Simulation summary

Formula  System  Functional  Remark  Core-level Co 2p3/2 binding-energy shift (relative to the substrate's own line) [eV]  Initial-state part of the Co 2p3/2 shift (relative to the substrate's own line) [eV]  Final-state (screening) part of the Co 2p3/2 shift (relative to the substrate's own line) [eV]
bare Co(0001) surface  surface Co atom (bonded to 9 Co, and to Cl of the adsorbate; level with the adsorbate-free surface's top heavy atom; one of 9 alike) beside the adsorbed product of the step MoCl3* → MoCl2* + Cl* (earlier: MoCl5 dissociates at its bond to Cl, then the fragment gives Cl to the face), areal coverage of 1.19 per square nanometer  r2SCAN ΔSCF on r2SCAN+rVV10 geometries  its lab check passed, but had no case like this; the product may have lower forms; about the mean of a spin-split line  -0.18  -0.12  -0.06
clean CoSi$_{2}$(111) with the surface stacking sequence Si/Co/Si  surface Co atom (bonded to 7 Si, and to Ga of the adsorbate; 0.6 Å below the adsorbate-free surface's top heavy atom) beside reacted GaCl3 (split into Cl2Ga (on Co and Si) and Cl (on Co and Si)), areal coverage of 0.91 per square nanometer  r2SCAN ΔSCF on r2SCAN+rVV10 geometries  its lab check passed, but had no case like this; other products may be lower  -0.04  0.06  -0.10